DFT results

At the PET-OMat-S+D3(BJ) (machine-learned potential) level, neutral Ta on the Ga site in TaNiGa (No. 216) (24-atom cell, from the pure elements) shows a defect formation enthalpy ΔHf of 3.71 eV.
According to PET-OMAD-S (machine-learned potential), a neutral Rb vacancy defect in CsRbAg2HfSe4 (No. 3) (36-atom cell, from the pure elements) has a defect formation enthalpy ΔHf of 2.39 eV.
According to HSE06, neutral Al on the Sn site (4-fold site) in La2Ir4AlSn3 (No. 115) (30-atom cell, from the pure elements) (remark: doubtful: it includes the strain energy of another functional's geometry) has a defect formation enthalpy ΔHf of -0.68 eV.
At the r2SCAN level, a neutral In vacancy (12-fold site) in Ca3Zn8In3 (C2/m) (28-atom cell, from the pure elements) (remark: doubtful) shows a defect formation enthalpy ΔHf of 1.40 eV.
At the MACE-MPA-0 (machine-learned potential) level, a neutral Zn vacancy defect in Mg3Cu2Zn2P4 (No. 164) (33-atom cell, from the pure elements) shows a defect formation enthalpy ΔHf of 0.25 eV.
According to r2SCAN, a neutral N vacancy defect (next to 4 In, 1 Sc and 1 Y) in YScIn2N4 (No. 139) (32-atom cell, from the pure elements) has a defect formation enthalpy ΔHf of 2.07 eV.
According to MACE-MPA-0+D3(BJ) (machine-learned potential), a neutral O interstitial in LaBiO3 (P21/c) (40-atom cell, from the pure elements) has a defect formation enthalpy ΔHf of -1.43 eV.
According to HSE06, a neutral Li vacancy defect in Li3BaNb4O12 (No. 204) (40-atom cell, from the pure elements) (remark: doubtful: it includes the strain energy of another functional's geometry) has a defect formation enthalpy ΔHf of 1.78 eV.
According to r2SCAN, a neutral O vacancy defect in GdNi2O4 (No. 88) (28-atom cell, from the pure elements) (remark: doubtful: it includes the strain energy of another functional's geometry) has a defect formation enthalpy ΔHf of 3.43 eV.
At the PBEsol level, a neutral Al vacancy (4-fold site) in CePtAl4Ge2 (R-3m) (32-atom cell, from the pure elements) shows a defect formation enthalpy ΔHf of 1.93 eV.
At the r2SCAN+rVV10 level, a neutral S vacancy defect (site 1 of 4) in ordered W0.4Mo0.6S0.8Se1.2 (No. 8) (30-atom cell, from the pure elements) (remark: doubtful: it includes the strain energy of another functional's geometry) shows a defect formation enthalpy ΔHf of 3.34 eV.
At the HSE06 level, a neutral Ba vacancy in Ba2PdCu3Sb4 (P-4m2) (30-atom cell, from the pure elements) (remark: doubtful: it includes the strain energy of another functional's geometry) shows a defect formation enthalpy ΔHf of 4.10 eV.
According to vdW-DF-cx, a neutral Ta interstitial in TaTe3 (No. 11) (32-atom cell, Ta-rich) (remark: doubtful: it includes the strain energy of another functional's geometry) has a defect formation enthalpy ΔHf of 1.33 eV.
According to r2SCAN+D3(BJ), neutral F in an interstitial position in Sc2IrBiO8 (No. 65) (24-atom cell, from the pure elements) (remark: not the ground state; doubtful: it includes the strain energy of another functional's geometry) has a defect formation enthalpy ΔHf of -0.52 eV.
At the r2SCAN level, a neutral La vacancy defect in La2PdAgGe2 (No. 187) (24-atom cell, from the pure elements) shows a defect formation enthalpy ΔHf of 4.97 eV.
According to PBEsol, a neutral Ga vacancy defect in Mg5In2Ga (No. 12) (32-atom cell, from the pure elements) (remark: doubtful) has a defect formation enthalpy ΔHf of 1.41 eV.
At the r2SCAN level, a neutral Mn vacancy defect in VMnIr2 (No. 123) (32-atom cell, from the pure elements) (remark: doubtful) shows a defect formation enthalpy ΔHf of 2.94 eV.
At the SevenNet-l3i5 (machine-learned potential) level, neutral Zn on the Zr site in ZrMoZn4 (No. 216) (24-atom cell, from the pure elements) shows a defect formation enthalpy ΔHf of 1.66 eV.
At the r2SCAN+D3(BJ)-ATM level, neutral O in an interstitial position in Ca2YCu2 (No. 127) (30-atom cell, from the pure elements) shows a defect formation enthalpy ΔHf of -6.28 eV.
According to PBEsol, a neutral N vacancy in Ti2BN (Cmcm) (32-atom cell, from the pure elements) has a defect formation enthalpy ΔHf of 3.75 eV.
According to SevenNet-0 (machine-learned potential), a neutral Te vacancy defect in In2SbTe (No. 123) (32-atom cell, from the pure elements) has a defect formation enthalpy ΔHf of 0.73 eV.
At the PBEsol level, neutral Ni on the As site (site 2 of 3) in Ca2Pd3NiAs4 (No. 115) (30-atom cell, from the pure elements) shows a defect formation enthalpy ΔHf of 0.83 eV.
At the PET-MAD-S 1.6 (machine-learned potential) level, neutral F in an interstitial position in TiMoS2Se2 (No. 156) (24-atom cell, from the pure elements) (remark: doubtful: it includes the strain energy of another functional's geometry) shows a defect formation enthalpy ΔHf of -2.43 eV.
At the MS0 level, neutral Zn on the Sn site in ordered Ba0.5Sr0.5ZnSn (No. 164) (24-atom cell, from the pure elements) (remark: doubtful: it includes the strain energy of another functional's geometry) shows a defect formation enthalpy ΔHf of 1.35 eV.